Simulation summary

With DFT-r2SCAN, we obtain for Sn2AuCuLa (P4/nmm) an interband ε2 (0.5 eV) of 79, an interband ε2 (0.75 eV) of 39, an interband ε2 (1 eV) of 25, an interband ε2 (1.25 eV) of 22, an interband ε2 (1.5 eV) of 21 and an interband ε2 (2 eV) of 22.
Calculations on CoNb2Ti2 (I4/mmm) with DFT-r2SCAN yield an interband ε2 (0.5 eV) of 105, an interband ε2 (0.75 eV) of 68, an interband ε2 (1 eV) of 45, an interband ε2 (1.25 eV) of 44, an interband ε2 (1.5 eV) of 35 and an interband ε2 (2 eV) of 26.
Calculations on GaAgCa4 (C2/c) with DFT-r2SCAN yield an interband ε2 (3 eV) of 2.7 and an interband ε2 (5 eV) of 3.3.
With DFT-r2SCAN, we obtain for Zn3Pd2Ce (P6/mmm) an interband ε2 (3 eV) of 8.4 and an interband ε2 (5 eV) of 7.2.
Calculations on Al4Pd8La (I4/mmm) with DFT-r2SCAN yield an interband ε2 (0.5 eV) of 85, an interband ε2 (0.75 eV) of 50, an interband ε2 (1 eV) of 32, an interband ε2 (1.25 eV) of 28, an interband ε2 (1.5 eV) of 24 and an interband ε2 (2 eV) of 18.
Calculations on In2Pt2Sc (Pmmn) with DFT-r2SCAN yield an interband ε2 (3 eV) of 9.6 and an interband ε2 (5 eV) of 7.3.
Calculations on SrLaZnGa (F-43m) with DFT-r2SCAN yield an interband ε2 (3 eV) of 5.0 and an interband ε2 (5 eV) of 5.0.
Calculations on La2Ni4GaGe3 (P-4m2) with DFT-r2SCAN yield an interband ε2 (0.5 eV) of 78, an interband ε2 (0.75 eV) of 38, an interband ε2 (1 eV) of 25, an interband ε2 (1.25 eV) of 18, an interband ε2 (1.5 eV) of 16 and an interband ε2 (2 eV) of 13.
Calculations on ordered CaSn0.5Ge0.5 (Amm2) with DFT-r2SCAN yield an interband ε2 (0.5 eV) of 4.8, an interband ε2 (0.75 eV) of 5.6, an interband ε2 (1 eV) of 6.4, an interband ε2 (1.25 eV) of 3.8, an interband ε2 (1.5 eV) of 6.0 and an interband ε2 (2 eV) of 11.
With DFT-r2SCAN, we obtain for VB3 (Amm2) an interband ε2 (3 eV) of 14 and an interband ε2 (5 eV) of 9.0.
With r²SCAN+rVV10, we obtain for AsTe (Fm-3m) an interband ε2 (0.5 eV) of 73, an interband ε2 (0.75 eV) of 73, an interband ε2 (1 eV) of 49, an interband ε2 (1.25 eV) of 16, an interband ε2 (1.5 eV) of 8.2 and an interband ε2 (2 eV) of 4.9.
With r²SCAN+rVV10, we obtain for PdCuTe3 (P21/m) an interband ε2 (0.5 eV) of 64, an interband ε2 (0.75 eV) of 57, an interband ε2 (1 eV) of 48, an interband ε2 (1.25 eV) of 42, an interband ε2 (1.5 eV) of 31 and an interband ε2 (2 eV) of 19.
Calculations on Pd4Ca2GeAs3 (P-4m2) with DFT-r2SCAN yield an interband ε2 (3 eV) of 5.5 and an interband ε2 (5 eV) of 6.5.
Calculations on Au3NiLa2 (Pmm2) with DFT-r2SCAN yield an interband ε2 (3 eV) of 9.2 and an interband ε2 (5 eV) of 6.5.
With DFT-r2SCAN, we obtain for Pt12MgB4 (Im-3) an interband ε2 (0.5 eV) of 43, an interband ε2 (0.75 eV) of 35, an interband ε2 (1 eV) of 39, an interband ε2 (1.25 eV) of 32, an interband ε2 (1.5 eV) of 35 and an interband ε2 (2 eV) of 26.
With DFT-r2SCAN, we obtain for La6RuAg5 (Cmmm) an interband ε2 (0.5 eV) of 67, an interband ε2 (0.75 eV) of 37, an interband ε2 (1 eV) of 19, an interband ε2 (1.25 eV) of 15, an interband ε2 (1.5 eV) of 16 and an interband ε2 (2 eV) of 17.
With DFT-r2SCAN, we obtain for AlPt4Y2Si3 (P-4m2) an interband ε2 (3 eV) of 8.7 and an interband ε2 (5 eV) of 8.7.
Calculations on Zn7Nb6 (R-3m) with DFT-r2SCAN yield an interband ε2 (3 eV) of 16 and an interband ε2 (5 eV) of 8.7.
Calculations on CuZr2GeSi3 (Cmcm) with DFT-r2SCAN yield an interband ε2 (0.5 eV) of 35, an interband ε2 (0.75 eV) of 34, an interband ε2 (1 eV) of 39, an interband ε2 (1.25 eV) of 30, an interband ε2 (1.5 eV) of 27 and an interband ε2 (2 eV) of 24.
Calculations on CaIn2Sb2 (P63/mmc) with r²SCAN+rVV10 yield an interband ε2 (0.5 eV) of 0.01, an interband ε2 (0.75 eV) of 0.23, an interband ε2 (1 eV) of 0.78, an interband ε2 (1.25 eV) of 1.7, an interband ε2 (1.5 eV) of 2.5 and an interband ε2 (2 eV) of 9.7.
Calculations on PdPt9Al2 (P4/mmm) with DFT-r2SCAN yield an interband ε2 (0.5 eV) of 120, an interband ε2 (0.75 eV) of 79, an interband ε2 (1 eV) of 47, an interband ε2 (1.25 eV) of 39, an interband ε2 (1.5 eV) of 33 and an interband ε2 (2 eV) of 26.
With DFT-r2SCAN, we obtain for Al5WTi6 (Cmmm) an interband ε2 (0.5 eV) of 44, an interband ε2 (0.75 eV) of 45, an interband ε2 (1 eV) of 41, an interband ε2 (1.25 eV) of 34, an interband ε2 (1.5 eV) of 31 and an interband ε2 (2 eV) of 24.
With DFT-r2SCAN, we obtain for GaZrSc2N (P4/mmm) an interband ε2 (3 eV) of 16 and an interband ε2 (5 eV) of 8.1.
With DFT-r2SCAN, we obtain for AlNi2Lu2 (Immm) an interband ε2 (0.5 eV) of 75, an interband ε2 (0.75 eV) of 44, an interband ε2 (1 eV) of 29, an interband ε2 (1.25 eV) of 24, an interband ε2 (1.5 eV) of 21 and an interband ε2 (2 eV) of 17.
Calculations on Hg3Y (P63/mmc) with DFT-r2SCAN yield an interband ε2 (3 eV) of 10 and an interband ε2 (5 eV) of 5.0.
With DFT-r2SCAN, we obtain for Zn2Cu3La (Cmcm) an interband ε2 (3 eV) of 11 and an interband ε2 (5 eV) of 6.5.
With DFT-r2SCAN, we obtain for MgCoRh2N (P4/mmm) an interband ε2 (0.5 eV) of 56, an interband ε2 (0.75 eV) of 46, an interband ε2 (1 eV) of 39, an interband ε2 (1.25 eV) of 37, an interband ε2 (1.5 eV) of 33 and an interband ε2 (2 eV) of 17.
With DFT-r2SCAN, we obtain for AuPd2Te3 (P-3m1) an interband ε2 (0.5 eV) of 49, an interband ε2 (0.75 eV) of 43, an interband ε2 (1 eV) of 46, an interband ε2 (1.25 eV) of 45, an interband ε2 (1.5 eV) of 48 and an interband ε2 (2 eV) of 28.
With DFT-r2SCAN, we obtain for CoFe5 (P-3m1) an interband ε2 (3 eV) of 16 and an interband ε2 (5 eV) of 6.0.
With DFT-r2SCAN, we obtain for Zr3C (Immm) an interband ε2 (0.5 eV) of 37, an interband ε2 (0.75 eV) of 27, an interband ε2 (1 eV) of 28, an interband ε2 (1.25 eV) of 25, an interband ε2 (1.5 eV) of 20 and an interband ε2 (2 eV) of 15.
With DFT-r2SCAN, we obtain for PtIr2Rh6 (C2/m) an interband ε2 (3 eV) of 15 and an interband ε2 (5 eV) of 3.9.
With DFT-r2SCAN, we obtain for Al3Ni5Si2 (Cmcm) an interband ε2 (0.5 eV) of 41, an interband ε2 (0.75 eV) of 35, an interband ε2 (1 eV) of 30, an interband ε2 (1.25 eV) of 25, an interband ε2 (1.5 eV) of 17 and an interband ε2 (2 eV) of 11.